First-principles data

Formula, Symmetry, Theory, Calculated bandgap energy [eV]
Ba2 Sn1 Te3, P-3m1, r²SCAN0, 2.63
Cu2 Rh1 Ti1, I4/mmm, HSE06, 0.00